Simulation summary

* alpha-quartz silicon(IV) oxide (P3_221), B-B pair (B_Si–B_Si), defect charge -1, C1 point symmetry: RPBE at r2SCAN's lattice average distance to 3 neighbouring O atoms from the defect B whose closest O is nearer 1.463 Å, mean bond length d_B–O over 3 bonds of the defect B whose shortest bond to O is the longer of the two 1.465 Å